Q: What does DFT-r2SCAN give for Nb$_2$RhTi$_8$ (C2/m, no. 12)?
A: The mean Ti Bader volume is 13.7 Å3, the mean Nb Bader volume is 24.1 Å3 and the mean Rh Bader volume is 27.4 Å3.

Q: What does r2SCAN+rVV10 give for HInSnSr (P3m1, no. 156)?
A: The mean Sr Bader volume is 21.0 Å3, the mean In Bader volume is 26.6 Å3, the mean Sn Bader volume is 39.1 Å3 and the mean H Bader volume is 10.5 Å3.

Task: estimate the DFT-r2SCAN result for MnNa$_2$S$_4$Sc (P2/m, no. 10).
Answer: mean Na Bader volume 9.0 Å3, mean Mn Bader volume 10.5 Å3, mean Sc Bader volume 9.9 Å3 and mean S Bader volume 29.0 Å3

Q: What does DFT-r2SCAN give for In$_2$Pd$_3$S$_2$ (R$\bar{3}$m, no. 166)?
A: The mean Pd Bader volume is 17.5 Å3, the mean In Bader volume is 19.3 Å3 and the mean S Bader volume is 20.8 Å3.

Task: estimate the DFT-r2SCAN result for Ti5V5Si6 (Amm2).
Answer: mean Ti Bader volume 11.4 Å3, mean V Bader volume 10.8 Å3 and mean Si Bader volume 18.9 Å3

Task: estimate the r2SCAN+rVV10 result for Cm$_2$Br$_5$ (P2$_1$/m, no. 11).
Answer: mean Bader volume per curium atom 21.5 Å3 and mean Br Bader volume 33.0 Å3

Q: What does DFT-r2SCAN give for Mg$_{13}$Y$_5$Zn$_5$ (Cmcm, no. 63)?
A: The mean Y Bader volume is 19.7 Å3, the mean Mg Bader volume is 16.0 Å3 and the mean Zn Bader volume is 42.2 Å3.

Task: estimate the DFT-r2SCAN result for La$_2$O$_2$Se$_3$Sn (Pnma, no. 62).
Answer: mean La Bader volume 19.9 Å3, mean Sn Bader volume 18.5 Å3, mean O Bader volume 13.4 Å3 and mean Se Bader volume 31.5 Å3

Q: What does DFT-r2SCAN give for Ti3NiIr2Al3 (P-62m)?
A: The mean Ti Bader volume is 9.8 Å3, the mean Ni Bader volume is 24.2 Å3, the mean Ir Bader volume is 27.5 Å3 and the mean Al Bader volume is 7.9 Å3.

Q: What does DFT-r2SCAN give for RuSeTe (Fdd2, no. 43)?
A: The mean Ru Bader volume is 16.7 Å3, the mean Te Bader volume is 24.3 Å3 and the mean Se Bader volume is 21.6 Å3.

Task: estimate the DFT-r2SCAN result for VRu2Ir (Amm2).
Answer: mean V Bader volume 8.8 Å3, mean Ru Bader volume 14.5 Å3 and mean Ir Bader volume 16.5 Å3

Task: estimate the r2SCAN+rVV10 result for PaPu$_3$Se$_8$Tl$_3$ (R$\bar{3}$m, no. 166).
Answer: mean Tl Bader volume 32.2 Å3, mean Pa Bader volume 21.2 Å3, mean Pu Bader volume 21.8 Å3 and mean Se Bader volume 35.2 Å3

Q: What does DFT-r2SCAN give for GdIO$_4$W (C2/m, no. 12)?
A: The mean Gd Bader volume is 15.4 Å3, the mean W Bader volume is 11.4 Å3, the mean O Bader volume is 16.4 Å3 and the mean I Bader volume is 43.0 Å3.

Task: estimate the DFT-r2SCAN result for Ca$_5$Ir$_2$ (C2/c, no. 15).
Answer: mean Ca Bader volume 17.2 Å3 and mean Ir Bader volume 52.7 Å3

Q: What does r2SCAN+U give for Mn$_2$NbO$_{12}$V$_3$ (C2/m, no. 12)?
A: The mean Mn Bader volume is 10.1 Å3, the mean Nb Bader volume is 9.3 Å3, the mean V Bader volume is 6.7 Å3 and the mean O Bader volume is 13.4 Å3.

Task: estimate the DFT-r2SCAN result for Cr$_3$V (Fm$\bar{3}$m, no. 225).
Answer: mean V Bader volume 11.5 Å3 and mean Cr Bader volume 13.3 Å3

Q: What does DFT-r2SCAN give for Mg$_7$Sr$_3$Zn$_4$ (C2/m, no. 12)?
A: The mean Sr Bader volume is 21.8 Å3, the mean Mg Bader volume is 14.5 Å3 and the mean Zn Bader volume is 46.4 Å3.

Q: What does DFT-r2SCAN give for Ag$_2$Ba$_6$Cu (P2$_1$/c, no. 14)?
A: The mean Ba Bader volume is 44.3 Å3, the mean Cu Bader volume is 39.8 Å3 and the mean Ag Bader volume is 53.5 Å3.

Task: estimate the DFT-r2SCAN result for SrAl$_3$CmO$_7$ (Cmm2, no. 35).
Answer: mean Sr Bader volume 16.9 Å3, mean Al Bader volume 3.5 Å3, mean Bader volume per curium atom 17.7 Å3 and mean O Bader volume 16.3 Å3

Q: What does r2SCAN+rVV10 give for C$_8$H$_{22}$Al$_2$F$_2$N$_2$O$_8$P$_2$ (P$\bar{1}$, no. 2)?
A: The mean N Bader volume is 10.1 Å3, the mean H Bader volume is 5.8 Å3, the mean Al Bader volume is 3.5 Å3, the mean C Bader volume is 8.6 Å3, the mean P Bader volume is 2.7 Å3 and the mean O Bader volume is 18.1 Å3.

Task: estimate the DFT-r2SCAN result for Ca3Ga2Ge4O14 (C2).
Answer: mean Ca Bader volume 12.3 Å3, mean Ga Bader volume 7.7 Å3, mean Ge Bader volume 7.4 Å3 and mean O Bader volume 14.2 Å3

Q: What does r2SCAN+U+rVV10 give for PuTiBr6 (C2/m)?
A: The mean Pu Bader volume is 21.3 Å3, the mean Ti Bader volume is 10.4 Å3 and the mean Br Bader volume is 36.4 Å3.

Q: What does r2SCAN+rVV10 give for C$_{28}$H$_{26}$N$_4$S$_4$ (P$\bar{1}$, no. 2)?
A: The mean C Bader volume is 9.2 Å3, the mean H Bader volume is 6.8 Å3, the mean N Bader volume is 20.8 Å3 and the mean S Bader volume is 23.0 Å3.

Task: estimate the r2SCAN+rVV10 result for AgSn$_5$Te$_6$ (C2/m, no. 12).
Answer: mean Ag Bader volume 21.6 Å3, mean Sn Bader volume 24.9 Å3 and mean Te Bader volume 35.9 Å3